Simulation summary

HSE06 run on near-interface V_O at the 4H-SiC(0001)/Al2O3 interface, 5.3 Å into the amorphous Al2O3 from interface 2, the C face, (000-1), of 4H-SiC against Al2O3, at a site bonded to 3 Al (remark: one site in one model; this method missed its lab check) finished: isotropic 27Al hyperfine parameter at the most spin-polarized atom in charge state +1 = 815.4 MHz
r²SCAN ΔSCF run on a-Ga2O3, Ga atom (with a share of the trapped electrons; neighbours O at 1.89, 1.94 and 1.95 Å; nearest metal Ga at 2.49 Å; 1.63 Å from the defect) at an O vacancy holding one H (charge -1; as H on metal; the missing O was bonded to 3 Ga; nearest metals Ga at 1.6 Å, Ga at 1.6 Å, Ga at 2.1 Å, Ga at 3.3 Å and Ga at 3.4 Å) (remark: not checked against measurements; a learned potential made the glass; metals trap two of the electrons, and in HSE06 such forms are almost never as stable as charge +1; without the cell's charged background, about 0.2 eV higher per unit of positive charge) finished: gallium 2p core-level binding energy minus its mean value in the film without defects = -0.16 eV
r²SCAN+rVV10 run on HBr adsorbed on fluorinated monoclinic ZrO2(-111), with 18.0 F per nm², coverage 0.75 per nm², intact (remark: the surface is metastable, as it has a lower form) finished: closest bonding distance of adsorbate Br to surface Zr = 3.37 angstrom, largest Br-H bond length change upon adsorption = 0.006 angstrom
transition-state theory on RPBE-D3(0) on r²SCAN+rVV10 geometries run on single H2S molecule on freestanding graphene with a pore formed by removing one six-carbon ring and substituting O for the 6 edge atoms (remark: not checked against measurements; rough, by a factor of ten or more; no tunnelling) finished: per-pore rate of crossing the membrane barrier as log₁₀(r/s⁻¹), from the free gas at 25 °C and 1 bar = -18.5, per-pore rate of crossing the membrane barrier as log₁₀(r/s⁻¹), from the free gas at 400 °C and 1 bar = -5.2
HSE06-D3(BJ)//r²SCAN+rVV10 run on amorphous Al2O3 with 7.2 OH per nm², reaction Mo(MeCp)(CO)2(NO) → Mo(MeCp)(CO)(NO)* + CO (Mo(MeCp)(CO)2(NO) = dicarbonyl(methylcyclopentadienyl)(nitrosyl)molybdenum) at a full inhibitor layer of aniline (bound by aniline + OH* → C6H6N* + H2O; 4.5 per nm²), less one molecule per cell,, 1.11 nm² cell (remark: not checked against measurements; a higher saddle may lie on the way; from a constrained structure, not a true saddle; one patch of a glass that a learned potential made; the constraint may raise the top; the slab has a lower form; the true top may be higher) finished: energy of the transition state with respect to the separated reactants = 2.98 eV, surface reaction barrier starting from the adsorbed state = 3.66 eV, change in transition-state energy on inhibition, inhibited minus uninhibited, most favourable site on each surface = 2.85 eV
HSE06-D3(BJ)//r²SCAN+rVV10 run on amorphous HfO2 film surface with an areal OH density of 6.7/nm², reaction O-[C6H11]* + MoO2Cl2 → O-MoOCl2(O[C6H11])* at a full inhibitor layer of 3-hexyne (bound by hexyne + H* → C6H11*; 2.5 per nm²), 1.19 nm² cell (remark: not checked against measurements; from a constrained structure, not a true saddle; one patch of a glass that a learned potential made) finished: energy of the transition state with respect to the separated reactants = 1.34 eV, surface reaction barrier starting from the adsorbed state = 1.85 eV
r²SCAN ΔSCF on r²SCAN+rVV10 geometries run on α-cristobalite SiO2(101) surface with 4.9 single silanol groups per nm², Cl atom (bonded to Al; accepting an H bond from O; one of 2 alike) of intact adsorbed AlMeCl2, coverage 0.61 per nm² (remark: not checked against measurements) finished: core-level Cl 2p3/2 binding-energy shift (relative to Cl bonded to Al in gaseous AlMeCl2) = -1.10 eV, initial-state part of the Cl 2p3/2 shift (relative to Cl bonded to Al in gaseous AlMeCl2) = -0.36 eV, final-state (screening) part of the Cl 2p3/2 shift (relative to Cl bonded to Al in gaseous AlMeCl2) = -0.74 eV
B2GP-PLYP-D3(BJ)//ωB97X-D3(BJ) run on removal of one oxygen atom from an isolated ZrOF2 molecule to leave ZrF2 (remark: not checked against measurements; a ground state's spin is unsure) finished: 0 K bond dissociation energy = 7.59 eV
r²SCAN+rVV10 with HSE06 band edges run on zinc-blende AlSb, lanthanum-for-aluminum substitution (LaAl), in the growth that favours it most, with chemical potentials relative to the elements of -2.54 eV for La and 0 eV for Al (remark: not converged with the cell's size; the defect may not keep this charge in a larger cell; not checked against measurements) finished: defect formation energy at the valence band maximum (q = +2) = 2.58 eV
ωB97M-V//ωB97X-D3(BJ) run on ligand-exchange pathway from SnCl4 + BH3 to SnHCl3 + BH2Cl in the gas phase (remark: not checked against measurements) finished: enthalpy barrier at 298 K with respect to the free reactants on the singlet potential energy surface = 2.2 kJ/mol
r²SCAN+rVV10 run on a shorted capacitor of polar (Pca21) Hf0.5Zr0.5O2 (001) between W(110) electrodes, 8 cation planes thick, ordered alloy, bcc W strained to fit the film, abrupt single-domain model, polarization counted from cubic fluorite, with Ti in place of all the outermost cations at its top interface, polarized away from the top interface (remark: the same calculation in HSE06 missed its lab check) finished: conduction-band offset from the electrode Fermi level (P away from the interface) = 1.81 eV, electron SBH at the interface on the head side of the polarization vector = 1.97 eV, hole Schottky barrier height with polarization pointing away from the interface = 2.84 eV, E_F − E_V at the interface that the polarisation points towards = 2.67 eV
harmonic transition-state theory on rev-vdW-DF2 run on surface reaction HI* + F* → HF* + I* on the Ru(0001) surface (remark: this method missed its lab check on barriers; a lower minimum lies just before the saddle) finished: log10 k_fwd (s⁻¹ per site, unit coverages) at 200 °C = 13.0, log10 k_fwd (s⁻¹ per site, unit coverages) at 300 °C = 13.1, log10 k_fwd (s⁻¹ per site, unit coverages) at 400 °C = 13.1
rev-vdW-DF2 with HSE06 band edges run on YAl3N4 (space group No. 8), magnesium-for-aluminum substitution (MgAl), an ordered alloy, on the 2a site with 4 N neighbours at a mean 1.95 Å, with the pure elements as reservoirs (remark: not checked against measurements) finished: formation energy with the Fermi level at midgap = 1.43 eV, equilibrium charge state for a mid-gap Fermi level = -1 e
PBEsol run on supported Mo_6 cluster on NH2- and NH-covered β-Si3N4(10-10) (4.5 and 4.5 per nm², respectively), lowest form found, unreacted with the surface (remark: the same calculation in r2SCAN+rVV10 missed its lab check; may include a change of the surface itself; a lower flat form between the capping groups may have been missed; a cluster changed between flat and heaped in this method) finished: formation energy per atom with respect to bulk metal = 2.57 eV, per-atom atomisation energy of the adsorbed cluster into gas-phase atoms, leaving the clean slab = 4.55 eV
B2GP-PLYP-D3(BJ)//ωB97X-D3(BJ) run on dissociative attachment process e + SiH2Br2 → Br + SiH2Br⁻ in the gas phase (remark: not checked against measurements) finished: thermochemical onset at 0 K = 1.99 eV
r²SCAN on r²SCAN+rVV10 geometries run on clean TiN(100) slab, Mo atom (in Cl4Mo; bonded to 4 Cl, and to N of the surface) of the adsorbed product of the step MoCl5 → MoCl4* + Cl*, coverage 0.86 per nm² (remark: the product may have lower forms) finished: Q_Bader of Mo (ground state) = 1.36 e, QTAIM charge of Mo in the presence of the core hole, including the hole's charge = 0.96 e, spin magnetic moment localised on the molybdenum site in the ground state (GS) = 1.12 μ_B, m_spin at the Mo site (core hole present) = 0.02 μ_B, ΔN_Bader of the adsorbate (core-hole state minus ground state, overestimates charge transfer) = 1.26